compound & space group & functional & formation energy from the elements [eV/atom] \\
\hline
ZrSiC₂ & R3m & GGA-PBE & -0.01 \\
Sr₃Hf₂SnO₉ & P4/mmm & GGA-PBE & -2.98 \\